Calculated properties

When ScGa2BP4 [Pm, #6] is calculated with DFT (PBE), the m_h* (harmonic average over directions) is 0.701 m₀.
When Sc3In2AlN6 [P3m1, #156] (+1.5% biaxial strain parallel to (0001)) is calculated with DFT (PBEsol), the m_h* (harmonic average over directions) is 0.585 m₀, the energy relative to the unstrained structure is 6.938 meV atom⁻¹ and the average in-plane stress (tensile positive) is 6.692 GPa.
We ran DFT (PBE) on ordered Mg0.2Zn0.8O [R3m, #160] and found that its m_h* (harmonic average over directions) is 0.555 m₀.
When HfSi5N8 [I-4, #82] is calculated with r2SCAN meta-GGA (remark: doubtful), the m_h* (harmonic average over directions) is 1.881 m₀.